DFT (LDA) run on BiSe (space group Fm-3m) finished: formation energy from the elements = -0.13 eV/atom; vs measured: BiSe (P-3m1): formation enthalpy = -48.1 kJ/mol (298.15 K, direct synthesis calorimetry)